First-principles data

hexagonal zirconium ditelluride (P6_3mc), +3.6% uniaxial strain along [11-20], other dimensions held by OFR2 -> calculated energy band gap 0.00 eV
Sr6In2O (Fm-3m), -1% uniaxial strain along [111] by DFT (PBEsol) -> calculated energy band gap 0.00 eV
CaSc2Ni (P4/mmm) by PBEsol+DMFT -> calculated energy band gap 0.00 eV
tetragonal AsGeNiZr (P4/nmm), +1.5% shear strain between [110] and [001] by PBEsol+DMFT -> calculated energy band gap 0.00 eV